Computed values

r2SCAN run on WO3 (100) [P212121, #19], top layer W, then O, from the bulk band edges finished: electron affinity (EA) = 6.43 eV; vs experimental value: WO3 (P21/c): electron affinity = 6.4 eV
r2SCAN+U run on V0.5Cr1.5WO6 [P42/mnm, #136], random solid solution finished: avg. NN spacing (V–O) = 2.00 Å, avg. NN spacing (Cr–O) = 1.98 Å
HSE06 run on monoclinic HfO2, S–Mg defect pair (S_O–Mg_Hf) (remark: Mg_Hf–S_O(+6) may not be converged; the host may rearrange around S_O(+6); S_O(+6) may not be converged) finished: pair binding energy for (Mg_Hf–S_O)•••••• from Mg_Hf× + S_O•••••• (isolated defects minus complex) = 3.59 eV
r2SCAN run on HfNbO4 [P21/c, #14], Hf_Nb–Nb_Hf double antisite, charge: 0 finished: swap energy ΔE_swap for two nearby atoms = -0.59 eV
r2SCAN with HSE06 band edges run on HfTiO4 [I41/a, #88], Ti self-interstitial (Ti_i) (remark: further charges may be stable) finished: zero-phonon transition energy for hole capture by the q = +3 defect = 3.19 eV, relaxation energy for hole capture in charge state +3 = 0.79 eV, mean phonon energy Eph for capture of a hole by the +3 charge state = 79 meV, classical NMP hole-capture barrier (initial charge state +3) = 1.83 eV, luminescence band maximum for radiative capture of a hole by the defect with charge +3 = 2.40 eV, emission linewidth at 300 K for hole capture by the +3 charge state = 0.61 eV
r2SCAN with HSE06 band edges run on rutile SnO2, substitutional La impurity at the Sn site (La_Sn), under the most favorable growth conditions for the defect (remark: further charges may be stable) finished: formation energy (charge +1, Fermi level at VBM) = 4.22 eV, formation energy (charge 0, Fermi level at VBM) = 4.14 eV, formation energy (charge -1, Fermi level at VBM) = 5.09 eV
r2SCAN+rVV10 run on CdGa4Sb4S (11-20) [R3m, #160], top layer CdGa4Sb4S, then CdGa4Sb4S, from the bulk band edges finished: electron affinity (EA) = 4.27 eV
r2SCAN run on Y2Ru2O7 pyrochlore (110), top layer a half layer of O, then a half layer of YRu, a half layer of O and YRuO3, from the bulk band edges finished: electron affinity (EA) = 4.22 eV